Simulation summary

* amorphous InGaZnO4, In atom (neighbours O at 2.09, 2.14, 2.17, 2.32 and 2.41 Å; H at 1.90 Å; nearest metal Zn at 3.05 Å; 1.9 Å from the defect) at interstitial H (charge -1; as H on metal; nearest metals In at 1.9 Å, Zn at 2.1 Å, Ga at 2.1 Å, Zn at 2.3 Å and In at 3.1 Å): HSE06 on r2SCAN geometries (remark: such values missed their lab check, which had only other elements; a learned potential made the glass; usually not the lowest form at this charge) ¹¹⁵In C_Q 317 MHz, quadrupolar asymmetry parameter η_Q 0.28